DFT (PBEsol) run on orthorhombic SnGeO4(100) surface (Cmmm), film thickness 12.9 Å finished: E_vac − E_VBM = 7.99 eV
DFT-LDA run on orthorhombic SnSiO4(110) surface (C2221), film thickness 5.1 Å finished: E_vac − E_VBM = 8.52 eV
PBE+D3(BJ) run on tetragonal Rb4HCl3(110) surface (P4/mmm), film thickness 16.1 Å finished: E_vac − E_VBM = 3.93 eV
DFT (PBEsol) run on indium arsenide (InAs), (110)-oriented slab, ca. 9 Å thick finished: E_vac − E_VBM = 4.91 eV
DFT (PBE) run on wurtzite MgTe(10-10) surface, film thickness 4.0 Å finished: E_vac − E_VBM = 5.81 eV
r2SCAN meta-GGA run on orthorhombic tin sulfide (SnS) (Pnma), (010) facet, film thickness 4.0 Å finished: E_vac − E_VBM = 5.34 eV; vs measured: SnS (Pnma): ionisation energy = 4.71 eV (single crystal, 300 K, XPS)
DFT-LDA run on half-Heusler LuPtBi(110) surface (F-43m), film thickness 9.2 Å finished: E_vac − E_VBM = 4.01 eV
rVV10 run on rhombohedral GaAsP2Se6 (R3), two-dimensional crystal, 4-layer (remark: doubtful) finished: E_vac − E_VBM = 5.10 eV
DFT (PBEsol) run on orthorhombic Zn2SSe(010) surface (Pmc21), film thickness 13.4 Å finished: E_vac − E_VBM = 5.64 eV
DFT (PBE) run on rhombohedral CaHfO2F2(11-20) surface (R3m), film thickness 5.6 Å finished: E_vac − E_VBM = 7.19 eV
DFT (PBE) run on MgZnSSe (P3m1), (11-20) surface, 8.1 Å film finished: E_vac − E_VBM = 6.11 eV
RPBE run on Sn2Ge2Te3Se, two-dimensional crystal (remark: doubtful) finished: E_vac − E_VBM = 3.99 eV